Relaxed structures from a DFT study of Si on N's site next to Si on N's site in Si3N4 (P63/m)

They can include metastable forms and reference structures, such as a clean host or a free molecule. Learned potentials proposed many of the starting structures, and made any amorphous part.

A periodic cell (N94Si74, charge +2), relaxed in HSE06:
168
Lattice="0 -13.1593 0 11.3963 -6.5797 0 -3.7988 6.5797 11.6104" pbc="T T T"
Si 7.596 -8.772 0.225
N -0.001 -8.772 0.629
N 8.606 -15.288 0.714
Si 5.379 -14.705 0.725
Si 10.036 -14.328 0.689
N 5.075 -13.007 0.716
N 9.039 -11.407 0.73
N 1.338 -11.22 0.714
Si 7.405 -10.908 0.713
Si -0.208 -10.461 0.689
N 4.593 -8.704 0.73
Si 1.565 -8.107 0.689
Si 9.541 -7.87 0.713
Si 5.842 -7.539 0.713
N 1.449 -6.389 0.714
N 9.157 -6.205 0.73
N 5.19 -4.471 0.716
Si 3.567 -3.886 0.725
N 1.128 -2.259 0.716
N 3.798 -2.193 0.737
Si 2.446 -1.146 0.725
N 10.39 -17.43 2.167
Si 7.814 -15.772 2.175
N 6.228 -15.093 2.185
N 2.359 -13.376 2.185
N 10.098 -13.442 2.167
Si 5.062 -12.095 2.177
Si 9.904 -11.75 2.171
Si 2.154 -11.663 2.175
N 6.594 -11.283 2.175
N 3.749 -10.99 2.174
Si 3.863 -9.282 2.171
N 2.301 -8.603 2.167
N 10.272 -8.384 2.175
N 5.923 -6.648 2.175
Si 1.425 -5.46 2.175
Si 9.021 -5.285 2.171
Si 5.986 -4.916 2.177
N 0.044 -4.415 2.174
N 2.806 -4.427 2.185
N 7.599 -4.331 2.174
Si 0.345 -2.725 2.177
N 8.6 -15.286 3.637
Si 5.379 -14.705 3.645
Si 10.035 -14.327 3.645
N 5.076 -13.008 3.641
N 9.041 -11.395 3.609
N 1.339 -11.225 3.636
Si 7.404 -10.906 3.635
Si -0.208 -10.462 3.645
N 4.603 -8.711 3.609
Si 1.566 -8.106 3.645
Si 9.54 -7.871 3.635
Si 5.844 -7.539 3.635
N 1.453 -6.385 3.636
N 9.146 -6.21 3.609
N 5.188 -4.472 3.641
Si 3.567 -3.886 3.645
N 1.128 -2.257 3.641
Si 2.447 -1.146 3.645
N -0.001 -8.772 3.68
N 3.797 -2.193 3.66
Si 7.596 -8.772 4.127
Si 5.079 -12.1 5.103
Si 2.173 -11.662 5.087
N 6.586 -11.277 5.105
N 3.767 -10.991 5.086
Si 3.932 -9.284 5.086
N 2.373 -8.577 5.107
N -1.358 -6.813 5.107
N 5.932 -6.644 5.105
Si 1.414 -5.445 5.087
Si 8.985 -5.343 5.086
Si -1.524 -5.11 5.086
Si 5.973 -4.928 5.104
N 0.037 -4.399 5.086
N 2.8 -4.409 5.11
N 7.589 -4.346 5.086
Si 0.341 -2.708 5.103
Si 7.806 -2.63 5.087
N 6.215 -1.948 5.11
N -1.125 -1.815 5.105
N 2.377 -0.221 5.11
N -1.019 2.233 5.107
N 7.596 -8.772 6.072
N 8.603 -15.313 6.54
N 1.361 -11.21 6.539
N 9.002 -11.166 6.504
Si 7.383 -10.594 6.461
N 4.82 -8.792 6.504
Si 6.125 -7.676 6.461
N 1.429 -6.374 6.539
N 8.967 -6.358 6.504
Si -2.115 -1.466 6.461
N 5.109 -12.999 6.576
Si -0.205 -10.476 6.553
N -0.001 -8.772 6.592
Si 1.576 -8.097 6.553
Si -1.374 -7.743 6.553
N 5.179 -4.505 6.576
Si 3.571 -3.894 6.574
N 1.104 -2.233 6.576
Si 5.385 -1.538 6.574
Si 2.437 -1.145 6.574
N 3.798 -2.193 6.65
N 6.578 -10.989 7.928
N 6.186 -6.782 7.928
N -1.371 -1.966 7.928
Si 5.155 -12.006 7.977
N 3.797 -10.962 7.98
Si 4.007 -9.253 7.975
N 2.439 -8.542 7.981
N -1.42 -6.774 7.981
Si 1.363 -5.438 7.988
Si -1.588 -5.06 7.975
Si 6.016 -5.041 7.977
N -0.004 -4.388 7.98
N 2.781 -4.406 8.032
N 7.6 -4.387 7.98
Si 0.222 -2.689 7.976
Si 7.826 -2.678 7.988
N 6.223 -1.966 8.032
N 2.389 -0.205 8.032
Si -2.422 1.157 7.975
Si 2.204 1.539 7.988
N -1.022 2.159 7.981
N 7.596 -8.772 9.237
Si 7.393 -10.476 9.374
N -0.001 -8.772 9.449
N 4.82 -8.742 9.412
Si 1.584 -8.122 9.424
Si -1.356 -7.724 9.424
Si 6.223 -7.744 9.374
N 1.311 -6.419 9.398
N -2.438 -4.612 9.411
Si -2.223 -1.517 9.374
N -2.386 0.197 9.411
N 1.381 2.074 9.398
Si -0.231 2.689 9.424
N -2.695 4.347 9.398
N 5.202 -4.605 9.451
Si 3.586 -4.018 9.496
N 1.006 -2.202 9.451
Si 5.484 -1.463 9.497
Si 2.322 -1.096 9.497
N 5.185 0.23 9.451
N 3.797 -2.193 9.885
N 6.582 -10.912 10.826
N 6.251 -6.824 10.826
N -1.44 -2.001 10.826
Si 5.192 -11.916 10.866
N 3.796 -10.923 10.873
Si 4.014 -9.208 10.874
N 2.432 -8.521 10.88
N -1.435 -6.791 10.88
Si 1.277 -5.519 10.862
Si -1.631 -5.077 10.874
Si 6.076 -5.118 10.866
N 2.784 -4.691 10.855
N -0.037 -4.408 10.873
N 7.634 -4.405 10.873
Si 0.125 -2.702 10.866
N 6.468 -1.821 10.855
N 2.141 -0.065 10.855
Si -2.386 1.128 10.874
Si 2.177 1.654 10.862
N -1 2.154 10.879
Si -3.458 3.868 10.862

A periodic cell (N94Si74), relaxed in HSE06:
168
Lattice="0 -13.1593 0 11.3963 -6.5797 0 -3.7988 6.5797 11.6104" pbc="T T T"
N 8.61 -15.294 0.717
Si 5.379 -14.71 0.716
Si 10.036 -14.321 0.696
N 5.033 -13.023 0.689
N 9.04 -11.381 0.726
N 1.342 -11.215 0.717
Si 7.383 -10.911 0.747
Si -0.214 -10.466 0.696
N -0.001 -8.773 0.661
N 4.616 -8.718 0.726
Si 1.572 -8.111 0.696
Si 9.556 -7.889 0.748
Si 5.853 -7.518 0.748
N 1.443 -6.39 0.717
N 9.135 -6.219 0.726
N 5.199 -4.427 0.689
Si 3.564 -3.884 0.716
N 1.163 -2.289 0.689
N 3.798 -2.193 0.735
Si 2.451 -1.145 0.716
Si 7.597 -8.773 1.057
N 10.381 -17.448 2.171
Si 7.813 -15.779 2.176
N 6.23 -15.085 2.184
N 2.351 -13.38 2.184
N 10.088 -13.426 2.171
Si 5.051 -12.148 2.18
Si 2.16 -11.662 2.176
Si 9.895 -11.725 2.175
N 6.625 -11.515 2.177
N 3.762 -11.001 2.177
Si 3.891 -9.287 2.175
N 2.322 -8.604 2.171
N 10.458 -8.243 2.177
N 5.708 -6.56 2.177
Si 1.421 -5.457 2.176
Si 9.005 -5.306 2.175
Si 5.947 -4.88 2.18
N 0.048 -4.401 2.177
N 2.814 -4.433 2.184
N 7.585 -4.337 2.177
Si 0.397 -2.71 2.18
Si 7.597 -8.773 3.306
N 8.607 -15.293 3.635
Si 10.035 -14.321 3.645
N 9.041 -11.376 3.624
N 1.343 -11.218 3.635
Si 7.381 -10.912 3.606
Si -0.213 -10.467 3.645
N 4.62 -8.721 3.624
Si 1.573 -8.11 3.645
Si 9.557 -7.89 3.606
Si 5.852 -7.517 3.606
N 1.445 -6.387 3.635
N 9.13 -6.221 3.624
N 3.798 -2.193 3.642
Si 5.379 -14.711 3.653
N 5.034 -13.024 3.671
N -0.001 -8.773 3.675
N 5.197 -4.427 3.671
Si 3.564 -3.883 3.653
N 1.164 -2.288 3.671
Si 2.452 -1.145 3.653
Si 5.099 -12.078 5.11
Si 2.178 -11.655 5.089
N 6.588 -11.214 5.105
N 3.768 -10.986 5.092
Si 3.948 -9.277 5.096
N 2.377 -8.576 5.109
N -1.36 -6.812 5.109
N 5.988 -6.678 5.105
Si 1.406 -5.445 5.088
Si 8.985 -5.361 5.096
Si -1.538 -5.101 5.096
Si 5.984 -4.957 5.11
N 0.031 -4.403 5.092
N 2.802 -4.428 5.108
N 7.595 -4.35 5.092
Si 0.312 -2.704 5.11
Si 7.81 -2.639 5.089
N 6.232 -1.938 5.109
N -1.181 -1.847 5.105
N 2.361 -0.213 5.108
N -1.018 2.228 5.109
N 7.597 -8.773 6.366
N 8.612 -15.321 6.539
N 1.364 -11.2 6.539
N 8.993 -11.172 6.512
Si 7.384 -10.516 6.479
N 4.822 -8.782 6.512
Si 9.213 -8.086 6.479
Si 6.194 -7.717 6.479
N 1.419 -6.378 6.539
N 8.976 -6.365 6.512
N 5.123 -12.99 6.574
Si -0.206 -10.478 6.555
N -0.001 -8.773 6.591
Si 1.578 -8.099 6.555
Si -1.374 -7.743 6.555
N 5.181 -4.522 6.574
Si 3.575 -3.898 6.569
N 1.09 -2.226 6.574
N 3.798 -2.193 6.576
Si 5.386 -1.534 6.569
Si 2.433 -1.148 6.569
N 6.579 -10.995 7.944
N 6.182 -6.78 7.944
N -1.366 -1.964 7.944
Si 5.166 -12.01 7.987
N 3.799 -10.964 7.982
Si 4.015 -9.255 7.974
N 2.439 -8.544 7.984
N -1.419 -6.775 7.984
Si 1.372 -5.43 7.986
Si -1.591 -5.055 7.974
Si 6.009 -5.049 7.987
N -0.002 -4.387 7.982
N 2.785 -4.417 8.02
N 7.599 -4.388 7.982
Si 0.22 -2.679 7.987
Si 7.815 -2.676 7.986
N 6.23 -1.959 8.02
N 2.38 -0.204 8.02
Si -2.426 1.15 7.974
Si 2.208 1.527 7.986
N -1.022 2.159 7.984
N 7.597 -8.773 9.324
Si 7.387 -10.476 9.384
N 4.823 -8.744 9.416
Si 1.587 -8.113 9.425
Si -1.365 -7.728 9.425
Si 6.227 -7.739 9.384
N 1.326 -6.409 9.4
N -2.437 -4.61 9.416
Si -2.219 -1.523 9.384
N -2.387 0.195 9.415
N 1.383 2.055 9.4
Si -0.223 2.682 9.425
N -2.711 4.354 9.4
N -0.001 -8.773 9.452
N 5.195 -4.601 9.453
Si 3.589 -3.938 9.483
N 1.015 -2.199 9.453
Si 5.414 -1.502 9.483
Si 2.392 -1.14 9.483
N 5.185 0.22 9.453
N 3.798 -2.193 9.587
N 6.581 -10.925 10.838
N 6.242 -6.817 10.838
N -1.428 -1.997 10.838
Si 5.19 -11.937 10.865
N 3.799 -10.928 10.872
Si 4.018 -9.217 10.873
N 2.441 -8.514 10.875
N -1.445 -6.787 10.875
Si 1.299 -5.495 10.861
Si -1.625 -5.071 10.873
Si 6.06 -5.106 10.865
N 2.788 -4.628 10.86
N -0.034 -4.404 10.872
N 7.629 -4.406 10.872
Si 0.145 -2.696 10.865
N 6.412 -1.851 10.86
N 2.195 -0.101 10.86
Si -2.395 1.129 10.872
Si 2.189 1.622 10.861
N -0.998 2.142 10.875
Si -3.489 3.873 10.861

A periodic cell (N94Si74, charge -2), relaxed in HSE06:
168
Lattice="0 -13.1593 0 11.3963 -6.5797 0 -3.7988 6.5797 11.6104" pbc="T T T"
N 3.837 -2.085 0.647
Si 11.144 -17.173 0.712
N 8.612 -15.338 0.729
Si 5.428 -14.674 0.719
Si 2.427 -14.264 0.722
Si 10.038 -14.34 0.726
N 5.336 -12.962 0.74
N 1.333 -11.281 0.697
N 8.987 -11.193 0.726
Si 7.41 -10.476 0.74
N -0.063 -8.888 0.719
N 4.804 -8.806 0.733
N 7.579 -8.76 0.741
Si 9.172 -8.097 0.716
Si 6.174 -7.733 0.74
Si 2.511 -6.475 0.742
N 8.95 -6.384 0.7
N 5.143 -4.534 0.723
Si 3.551 -3.786 0.687
N 0.994 -2.09 0.714
Si 1.589 -8.422 0.754
N 10.347 -17.661 2.165
Si 7.804 -15.844 2.177
N 6.231 -15.141 2.185
N 10.044 -13.369 2.172
N 2.402 -13.334 2.178
Si 5.279 -12.063 2.194
Si 2.231 -11.577 2.176
Si 9.838 -11.632 2.178
N 3.891 -11.094 2.186
N 6.623 -10.98 2.19
Si 4.037 -9.396 2.18
N 2.317 -9.195 2.175
N 10.003 -8.505 2.173
N 6.136 -6.769 2.184
Si 8.914 -5.459 2.161
Si 1.484 -5.162 2.182
Si 5.941 -5.03 2.181
N 7.56 -4.395 2.17
N -0.028 -4.295 2.18
N 2.729 -3.911 2.178
Si 0.209 -2.595 2.177
N 8.612 -15.335 3.623
Si 10.04 -14.338 3.618
N 5.335 -12.964 3.649
N 8.985 -11.194 3.631
Si -0.25 -10.59 3.618
Si 7.407 -10.479 3.64
N -0.06 -8.885 3.614
N 4.805 -8.809 3.629
N 7.576 -8.762 3.633
Si 1.593 -8.421 3.596
Si 9.17 -8.098 3.629
Si 6.173 -7.733 3.628
Si 2.512 -6.473 3.622
N 8.948 -6.384 3.619
N 5.143 -4.535 3.64
N 0.992 -2.09 3.642
Si 2.425 -1.106 3.635
Si 5.426 -14.676 3.651
N 1.335 -11.281 3.653
Si 3.55 -3.789 3.671
N 3.835 -2.088 3.712
Si 5.219 -12.02 5.08
Si 2.208 -11.647 5.098
N 3.823 -11.022 5.073
N 6.594 -10.972 5.085
Si 4.01 -9.313 5.098
N -1.381 -6.791 5.059
N 6.153 -6.774 5.076
Si 8.936 -5.439 5.06
Si -1.559 -5.06 5.076
Si 5.965 -5.041 5.077
N 0.019 -4.387 5.118
N 7.572 -4.388 5.072
Si 0.228 -2.669 5.084
Si 7.817 -2.678 5.081
N -1.38 -1.979 5.069
N 6.245 -1.974 5.107
N 2.404 -0.197 5.111
N -1.047 2.133 5.078
N 2.37 -8.814 5.16
Si 1.46 -5.411 5.18
N 2.715 -4.145 5.171
N 8.628 -15.33 6.524
N 5.25 -12.946 6.534
N 1.351 -11.223 6.544
N 8.974 -11.192 6.521
Si -0.216 -10.488 6.505
Si 7.394 -10.481 6.533
N 0.001 -8.776 6.506
N 4.822 -8.767 6.53
N 7.592 -8.766 6.528
Si 1.597 -8.105 6.534
Si 9.186 -8.102 6.518
Si -1.363 -7.731 6.517
Si 6.209 -7.728 6.526
N 8.983 -6.384 6.492
N 5.151 -4.595 6.545
N 1.005 -2.136 6.55
Si 5.413 -1.503 6.549
Si 3.587 -3.83 6.585
N 3.825 -2.132 6.62
Si 2.42 -1.136 6.554
N 1.424 -6.377 6.653
Si -2.419 1.158 7.927
N -1.033 2.204 7.948
Si 5.175 -12.002 7.975
N 3.792 -10.969 7.978
N 6.574 -10.981 7.976
Si 4.011 -9.255 7.983
N 2.441 -8.552 7.994
N -1.407 -6.774 7.958
N 6.172 -6.781 7.979
Si 1.395 -5.41 8.048
Si -1.587 -5.057 7.972
Si 6.004 -5.053 7.983
N 0.003 -4.378 8.017
N 2.78 -4.363 8.027
N 7.596 -4.38 7.957
Si 0.204 -2.662 7.988
Si 7.822 -2.667 7.979
N -1.385 -1.983 7.961
N 6.239 -1.966 7.994
N 2.384 -0.195 8.012
Si 2.192 1.523 7.995
N -2.385 0.195 9.324
Si 7.382 -10.497 9.428
N 4.828 -8.763 9.434
N 7.587 -8.782 9.423
N 0.031 -8.711 9.352
Si 1.619 -8.076 9.432
Si -1.37 -7.714 9.415
Si 6.224 -7.734 9.431
N -2.446 -4.644 9.413
N 5.179 -4.612 9.445
N 1.013 -2.169 9.444
Si -2.212 -1.532 9.426
Si 5.393 -1.522 9.438
N 5.185 0.197 9.415
N 1.347 1.985 9.432
Si -0.216 2.751 9.384
N -2.782 4.439 9.419
N 1.463 -6.359 9.484
Si 3.601 -3.893 9.465
N 3.8 -2.18 9.471
Si 2.412 -1.146 9.456
N -1.437 -2.236 10.801
Si -2.338 1.167 10.795
N -1.084 2.434 10.8
N 3.773 -10.971 10.874
N 6.551 -11.033 10.856
Si 4.017 -9.261 10.882
N 2.448 -8.555 10.876
N -1.394 -6.774 10.856
N 6.211 -6.795 10.892
Si 1.422 -5.434 10.925
Si -1.59 -5.065 10.864
Si 6.04 -5.062 10.889
N 0.024 -4.437 10.912
N 2.797 -4.385 10.91
N 7.618 -4.388 10.855
Si 0.207 -2.728 10.873
Si 7.832 -2.671 10.882
N 6.225 -1.973 10.886
N 2.358 -0.193 10.905
Si 5.136 1.138 10.863
Si 2.164 1.539 10.896

A periodic cell (N94Si74, charge +2), relaxed in DD-r2SCAN (24.8% exact exchange):
168
Lattice="0 -13.1054 0 11.3496 -6.5527 0 -3.7832 6.5527 11.5686" pbc="T T T"
Si 7.566 -8.737 0.231
N -0.001 -8.737 0.629
N 8.569 -15.226 0.712
Si 5.356 -14.641 0.723
Si 9.994 -14.271 0.688
N 5.053 -12.951 0.713
N 9.005 -11.362 0.728
N 1.334 -11.176 0.712
Si 7.378 -10.867 0.713
Si -0.205 -10.419 0.688
N 4.572 -8.671 0.728
Si 1.558 -8.073 0.688
Si 9.504 -7.835 0.713
Si 5.815 -7.509 0.713
N 1.444 -6.362 0.712
N 9.119 -6.178 0.728
N 5.173 -4.453 0.713
Si 3.557 -3.872 0.723
N 1.122 -2.253 0.713
N 3.782 -2.184 0.735
Si 2.434 -1.146 0.723
N 10.349 -17.359 2.159
Si 7.779 -15.706 2.168
N 6.2 -15.03 2.178
N 10.057 -13.389 2.159
N 2.348 -13.326 2.178
Si 5.042 -12.045 2.17
Si 9.866 -11.704 2.164
Si 2.145 -11.62 2.168
N 6.57 -11.242 2.167
N 3.733 -10.947 2.167
Si 3.846 -9.245 2.164
N 2.291 -8.568 2.159
N 10.232 -8.347 2.167
N 5.895 -6.622 2.167
Si 1.423 -5.437 2.168
Si 8.985 -5.262 2.164
Si 5.963 -4.898 2.17
N 0.046 -4.399 2.167
N 2.799 -4.409 2.177
N 7.568 -4.313 2.167
Si 0.342 -2.716 2.17
N 8.564 -15.225 3.624
Si 5.356 -14.641 3.632
Si 9.993 -14.271 3.632
N 5.054 -12.953 3.629
N 9.007 -11.35 3.596
N 1.336 -11.182 3.624
Si 7.377 -10.866 3.621
Si -0.205 -10.421 3.632
N 4.582 -8.678 3.596
Si 1.559 -8.072 3.632
Si 9.503 -7.836 3.621
Si 5.817 -7.509 3.621
N 1.448 -6.358 3.624
N 9.108 -6.183 3.596
N 5.171 -4.454 3.629
Si 3.557 -3.871 3.632
N 1.122 -2.251 3.629
N 3.782 -2.184 3.647
Si 2.434 -1.146 3.632
N -0.001 -8.737 3.666
Si 7.566 -8.737 4.106
Si 5.061 -12.049 5.085
Si 2.164 -11.618 5.069
N 6.562 -11.231 5.087
N 3.751 -10.948 5.068
Si 3.914 -9.248 5.069
N 2.362 -8.542 5.089
N -1.351 -6.789 5.089
N 5.908 -6.621 5.087
Si 1.412 -5.422 5.069
Si 8.95 -5.319 5.069
Si -1.516 -5.092 5.069
Si 5.95 -4.912 5.085
N 0.038 -4.382 5.068
N 2.793 -4.391 5.092
N 7.558 -4.328 5.068
Si 0.337 -2.698 5.085
Si 7.771 -2.619 5.069
N 6.188 -1.938 5.092
N -1.122 -1.807 5.087
N 2.367 -0.224 5.092
N -1.013 2.224 5.089
N 7.566 -8.737 6.05
Si 7.356 -10.553 6.439
Si 9.243 -8.011 6.439
Si 6.098 -7.648 6.439
N 8.566 -15.252 6.516
N 1.358 -11.166 6.516
N 8.968 -11.123 6.481
Si -0.202 -10.434 6.53
N 4.798 -8.758 6.481
Si 1.569 -8.063 6.53
Si -1.37 -7.715 6.53
N 1.423 -6.346 6.516
N 8.931 -6.33 6.481
N 5.09 -12.943 6.553
N -0.001 -8.737 6.567
N 5.161 -4.49 6.553
Si 3.561 -3.88 6.551
N 1.097 -2.226 6.553
N 3.782 -2.184 6.625
Si 5.362 -1.529 6.551
Si 2.425 -1.145 6.551
Si 5.136 -11.955 7.948
N 6.554 -10.943 7.9
Si 3.988 -9.216 7.947
N 6.162 -6.758 7.9
Si -1.58 -5.044 7.947
Si 5.993 -5.023 7.948
Si 0.218 -2.679 7.948
N -1.368 -1.958 7.9
Si -2.41 1.154 7.947
N 3.781 -10.917 7.952
N 2.427 -8.507 7.953
N -1.413 -6.75 7.953
Si 1.36 -5.414 7.96
N -0.004 -4.372 7.952
N 2.772 -4.387 8.003
N 7.57 -4.369 7.952
Si 7.791 -2.667 7.96
N 6.195 -1.958 8.003
N 2.38 -0.208 8.003
Si 2.197 1.529 7.96
N -1.015 2.151 7.953
N 7.566 -8.737 9.208
Si 7.366 -10.434 9.341
Si 6.196 -7.715 9.341
Si -2.214 -1.509 9.341
N -0.001 -8.737 9.415
N 4.798 -8.708 9.378
Si 1.577 -8.086 9.39
Si -1.353 -7.697 9.39
N 1.307 -6.39 9.364
N -2.426 -4.596 9.378
N 5.184 -4.588 9.418
N 1 -2.196 9.418
N -2.375 0.198 9.378
N 5.163 0.231 9.418
N 1.378 2.062 9.364
Si -0.225 2.677 9.39
N -2.687 4.328 9.364
Si 3.575 -4.003 9.462
Si 5.461 -1.455 9.462
Si 2.311 -1.095 9.462
N 3.782 -2.184 9.85
Si 5.172 -11.865 10.828
N 3.78 -10.878 10.835
N 6.557 -10.867 10.787
Si 3.994 -9.169 10.835
N 2.42 -8.484 10.841
N -1.43 -6.767 10.841
N 6.226 -6.799 10.787
Si 1.274 -5.494 10.824
Si -1.624 -5.061 10.835
Si 6.053 -5.1 10.828
N 2.776 -4.672 10.817
N -0.037 -4.392 10.835
N 7.604 -4.388 10.835
Si 0.122 -2.693 10.828
N -1.436 -1.993 10.787
N 6.44 -1.813 10.817
N 2.132 -0.069 10.817
Si -2.373 1.125 10.835
Si 2.17 1.643 10.824
N -0.992 2.145 10.841
Si -3.447 3.851 10.824

A periodic cell (N94Si74), relaxed in DD-r2SCAN (24.8% exact exchange):
168
Lattice="0 -13.1054 0 11.3496 -6.5527 0 -3.7832 6.5527 11.5686" pbc="T T T"
N 8.572 -15.233 0.714
Si 5.355 -14.646 0.713
Si 9.994 -14.265 0.694
N 5.012 -12.967 0.686
N 9.006 -11.337 0.723
N 1.337 -11.171 0.714
Si 7.355 -10.87 0.744
Si -0.211 -10.424 0.694
N -0.001 -8.738 0.659
N 4.595 -8.685 0.723
Si 1.565 -8.077 0.694
Si 9.517 -7.854 0.744
Si 5.824 -7.49 0.744
N 1.437 -6.362 0.714
N 9.097 -6.191 0.723
N 5.18 -4.412 0.686
Si 3.554 -3.87 0.713
N 1.155 -2.282 0.686
N 3.782 -2.185 0.732
Si 2.438 -1.145 0.713
Si 7.566 -8.738 1.053
N 10.34 -17.376 2.163
Si 7.777 -15.713 2.168
N 6.201 -15.021 2.175
N 10.047 -13.374 2.164
N 2.34 -13.33 2.175
Si 5.032 -12.097 2.171
Si 9.856 -11.68 2.167
Si 2.151 -11.62 2.168
N 6.601 -11.468 2.169
N 3.745 -10.958 2.169
Si 3.872 -9.25 2.167
N 2.31 -8.569 2.163
N 10.413 -8.208 2.169
N 5.683 -6.537 2.169
Si 1.419 -5.433 2.168
Si 8.969 -5.283 2.167
Si 5.924 -4.864 2.171
N 0.049 -4.384 2.169
N 2.806 -4.415 2.175
N 7.554 -4.319 2.169
Si 0.391 -2.7 2.171
Si 7.565 -8.738 3.293
N 8.569 -15.232 3.622
Si 5.355 -14.646 3.639
Si 9.993 -14.265 3.632
N 9.006 -11.332 3.611
N 1.338 -11.174 3.621
Si 7.354 -10.87 3.594
Si -0.211 -10.425 3.632
N 4.598 -8.688 3.611
Si 1.565 -8.076 3.632
Si 9.518 -7.854 3.594
Si 5.824 -7.488 3.594
N 1.439 -6.36 3.621
N 9.092 -6.193 3.611
Si 3.554 -3.869 3.639
N 3.782 -2.185 3.629
Si 2.438 -1.146 3.639
N 5.013 -12.967 3.657
N -0.001 -8.738 3.661
N 5.179 -4.412 3.657
N 1.155 -2.281 3.657
Si 5.079 -12.026 5.091
Si 2.169 -11.612 5.07
N 6.563 -11.167 5.087
N 3.752 -10.942 5.074
Si 3.929 -9.24 5.078
N 2.365 -8.541 5.091
N -1.354 -6.788 5.091
N 5.963 -6.655 5.087
Si 1.403 -5.422 5.07
Si 8.949 -5.337 5.078
Si -1.53 -5.084 5.078
Si 5.961 -4.94 5.091
N 0.032 -4.386 5.074
N 2.794 -4.41 5.089
N 7.564 -4.333 5.074
Si 0.307 -2.694 5.091
Si 7.775 -2.627 5.07
N 6.203 -1.929 5.089
N -1.179 -1.839 5.087
N 2.35 -0.217 5.089
N -1.013 2.22 5.091
N 7.565 -8.738 6.347
N 8.575 -15.26 6.515
N 1.36 -11.156 6.515
N 8.958 -11.129 6.488
Si 7.356 -10.474 6.456
Si -0.203 -10.436 6.53
N 4.799 -8.748 6.488
Si 1.571 -8.064 6.531
Si 9.174 -8.051 6.456
Si -1.37 -7.714 6.531
Si 6.166 -7.688 6.456
N 1.413 -6.351 6.515
N 8.94 -6.336 6.488
Si 3.565 -3.884 6.545
Si 5.362 -1.525 6.545
Si 2.42 -1.147 6.545
N 5.103 -12.934 6.55
N -0.001 -8.738 6.566
N 5.163 -4.507 6.55
N 1.082 -2.22 6.55
N 3.782 -2.185 6.551
N 6.553 -10.949 7.915
Si 3.995 -9.217 7.946
N 6.157 -6.755 7.915
Si -1.584 -5.038 7.946
N -1.363 -1.956 7.915
Si -2.413 1.147 7.946
Si 5.146 -11.96 7.958
N 3.782 -10.92 7.953
N 2.426 -8.509 7.955
N -1.412 -6.751 7.955
Si 1.368 -5.407 7.956
Si 5.985 -5.032 7.958
N -0.003 -4.371 7.953
N 2.776 -4.398 7.99
N 7.568 -4.37 7.953
Si 0.216 -2.67 7.958
Si 7.78 -2.665 7.956
N 6.203 -1.951 7.99
N 2.369 -0.206 7.99
Si 2.2 1.517 7.956
N -1.016 2.152 7.955
N 7.566 -8.738 9.292
Si 7.359 -10.435 9.351
N -0.001 -8.738 9.417
N 4.8 -8.709 9.382
Si 1.579 -8.077 9.391
Si -1.362 -7.7 9.391
Si 6.2 -7.711 9.351
N 1.321 -6.381 9.366
N -2.426 -4.594 9.382
N 5.176 -4.584 9.418
Si 3.577 -3.923 9.447
N 1.008 -2.193 9.418
Si -2.211 -1.516 9.351
Si 5.39 -1.494 9.447
Si 2.38 -1.138 9.447
N -2.377 0.196 9.382
N 5.163 0.221 9.418
N 1.38 2.044 9.366
Si -0.218 2.669 9.391
N -2.703 4.334 9.366
N 3.782 -2.185 9.548
Si 5.169 -11.887 10.826
N 3.784 -10.884 10.832
N 6.556 -10.88 10.799
Si 3.998 -9.179 10.833
N 2.428 -8.479 10.836
N -1.44 -6.764 10.836
N 6.216 -6.792 10.799
Si 1.295 -5.471 10.821
Si -1.618 -5.055 10.833
Si 6.037 -5.088 10.826
N 2.779 -4.609 10.82
N -0.035 -4.388 10.832
N 7.598 -4.389 10.832
Si 0.141 -2.686 10.825
N -1.424 -1.989 10.799
N 6.383 -1.842 10.82
N 2.185 -0.104 10.82
Si -2.382 1.125 10.833
Si 2.181 1.612 10.821
N -0.991 2.134 10.836
Si -3.478 3.856 10.821
